| crystal | symmetry | system | theory | remark | result |
|---|---|---|---|---|---|
| Ga3AlPAs3 | R3m, rhombohedral | P = 4 GPa | DFT-HSE06 | - | calculated band gap 1.99 eV |
| SrCdAsI | R-3m | -2% biaxial strain in the (0001) plane | CAM-B3LYP | doubtful: the k-mesh, or the interpolation on it, may be too coarse | calculated band gap 4.77 eV |
| Pt2CuLi | Fm-3m, cubic | fixed Pt2CuZn cell | DFT-r2SCAN | - | mean distance to the nearest neighbour 2.610 Å; mean distance from the Li site to its 8 nearest neighbours 2.610 Å |
| SrCaSb | I4/mmm, tetragonal | P = 6 GPa | DFT-r2SCAN | without LO-TO splitting | top optical phonon 240 cm⁻¹ |
| YZrSb | I4/mmm, tetragonal | - | WC | - | density of states within about 0.4 eV of the Fermi level 0.888 states/eV per atom |
| Ba3SrO4 | Pm-3m, cubic | - | DFT-HSE06 | - | calculated band gap 3.44 eV |
| Sr2CoO3 | Immm | on the lattice of Ca2CoO3 | DFT-PBEsol | - | lowest optical phonon at the zone centre (negative if imaginary) 139.6 cm⁻¹ |
| Pt5IrSi3 | Amm2, orthorhombic | - | MS-B86bl | doubtful: it includes the strain energy of another functional's geometry | energy of formation -0.57 eV per atom |
| CrB-type NbB | - | shear strain of +1.5% between the [001] and [010] directions | DFT-r2SCAN | - | lowest optical phonon at the zone centre (negative if imaginary) 221.3 cm⁻¹ |
| Cd6ZrO8 | Fm-3m, cubic | - | DFT-r2SCAN | doubtful | static permittivity 16.2 |
| LuAlCO | P63mc, hexagonal | - | DFT-PBEsol | doubtful | lattice thermal conductivity along the c axis at 300 K 17.03 W/(m K) |
| BaMg2AgGa | I4mm | on the lattice of BaMg2InGa | DFT-r2SCAN | - | resistivity at 300 K 58.4 μΩ cm |
| cubic BAs | F-43m | +2% biaxial strain in the (110) plane | DFT-PBEsol | - | energy relative to the unstrained cell 11.63 meV/atom; mean in-plane stress, positive in tension 6.663 GPa |
| SrMgSe2 | R3m | - | MS2 | - | volume 25.2 Å³ per atom |
| TiV2CN2 | Cm | - | HSEsol | - | volume 8.8 Å³ per atom |
| Hf2ZrMoN4 | Pmmm, orthorhombic | - | DFT-r2SCAN | - | density of states within about 0.2 eV of the Fermi level 0.377 states/eV per atom |
| BaMgAu2V2O8 | P-3 | - | DFT-HSE06 | without LO-TO splitting | top optical phonon 922 cm⁻¹ |
| Ba2Ag2Bi2SeS5 | Pm, monoclinic | - | MACE-MPA-0+D3(BJ) (machine-learned potential) | - | volume 26.2 Å³ per atom |
| NbNi6Cd | P4/mmm, tetragonal | - | N12 | - | volume 12.2 Å³ per atom |
| Zn4S2SeTe | Pm | -0.8% uniaxial strain along [100] | DFT-r2SCAN | - | energy relative to the unstrained cell 0.507 meV/atom; uniaxial stress, positive in tension -0.905 GPa |
| BaBeSbH | P3m1 | on the lattice of SrBeSbH | AM05 | - | static permittivity 13.9 |
| HfTiTe4 | P2/m, monoclinic | - | rVV10 | - | lowest optical phonon at the zone centre (negative if imaginary) 59.20 cm⁻¹ |
| Y2SiAlC | P4/mmm | - | DFT-PBEsol | - | density of states within about 0.2 eV of the Fermi level 0.466 states/eV per atom; shear modulus (Hill average) 59.76 GPa; Young's modulus (Hill average) 150.2 GPa; elastic constant C11 205.5 GPa; elastic constant C12 39.98 GPa; elastic constant C13 57.04 GPa |
| MgCdZn2S4 | I-42m, tetragonal | fixed MgCdZn2Se4 cell | DFT-HSE06 | - | calculated smallest direct gap 2.620 eV |